First-principles data

formula  symmetry  case  theory  calculated smallest direct gap [eV]
scheelite-type zirconium germanate  -  +4.5% [100]/[001] shear strain  PBEsol  3.959
F$_6$PaRb  Cmme  P = 5 GPa  r2SCAN+D3(BJ)  4.548
CsIn$_2$KO$_2$  Cm  -  B1WC  2.066
C18Br6  Fdd2  at 4.5 GPa  LDA  1.092
C$_4$H$_{12}$F$_4$O$_2$S$_2$Sn$_2$  P$\bar{1}$  P = 4.5 GPa  HSE06+D3(BJ)  5.244
O$_{14}$P$_5$Sb$_3$  P$\bar{1}$  -  HSE06  3.913
CaHfN$_2$O$_8$  P$\bar{3}$  -  LDA  3.868
K$_4$NiPdSe$_4$  C2/m  same cell size and shape as K$_4$NiPdTe$_4$  HSE06  2.060